Formula	System	Method	Remark	Arrhenius E_des for intact molecular desorption at 250 °C [eV]	log10 of the frequency factor for molecular desorption in s⁻¹ at 250 °C	log10 of the molecular desorption rate constant in s⁻¹ at 150 °C	log10 of the molecular desorption rate constant in s⁻¹ at 250 °C	log10 of the molecular desorption rate constant in s⁻¹ at 350 °C
amorphous HfO2 with 6.7 OH per 100 Å² of surface	tetrakis(dimethylamido)hafnium adsorbed on a full inhibitor layer of pinacolborane (bound by HBpin + H* → BC6H12O2* + H2; 3.3 per nm²), less one molecule per cell,, 1.19 nm² supercell	transition-state theory on r²SCAN+rVV10	not checked against measurements; one patch of a glass that a learned potential made; with estimated vibrations	0.81	19.1	9.4	11.3	12.5